Simulation summary

[BLYP] La5Sn2O12 in C2/m: D(E) averaged from about 0.4 eV below to about 0.4 eV above EF = 0.868 states/eV per atom
[r2SCAN meta-GGA] Sc6Sb4SeS in C2, #5: D(E) averaged from about 0.4 eV below to about 0.4 eV above EF = 0.400 states/eV per atom
[AM05] AuNi8CuSn2 in P3m1, #156: D(E) averaged from about 0.4 eV below to about 0.4 eV above EF = 1.129 states/eV per atom
[BEEF-vdW] C12H12Br2Cl2AuN2 in P-1, #2, +1.2% uniaxial strain along [100]: D(E) averaged from about 0.4 eV below to about 0.4 eV above EF = 0.091 states/eV per atom